## AgCuIn4 (space group I422), -2% biaxial strain in the (110) plane
SevenNet-l3i5 (machine-learned potential) results
energy relative to the unstrained cell: 2.542 meV/atom
mean in-plane stress, positive in tension: -0.975 GPa